First-principles data

crystal  space group  system  theory  remark  hole drift mobility in the photodiode [cm²/(V s)]
NaCaBiF₆  P3  wavelength: 355, thickness: 2000, diameter: 80, bias: 5, gap: HSE06, bands: semilocal, hole mobility: 0.5  a device simulation on DFT inputs  with an input set by hand  0.5
Mg₂HgTe₃  Cc  wavelength: 355, thickness: 2000, diameter: 80, bias: 5, gap: HSE06, bands: semilocal, electron mobility: 380  AMSET (on r2SCAN's bands)  with an input set by hand  17.0
thortveitite (Sc₂Si₂O₇)  C2/m  wavelength: 193, thickness: 2000, diameter: 50, bias: 3, gap: HSE06, bands: semilocal, electron mobility: 41  AMSET (on r2SCAN's bands)  with an input set by hand  3.8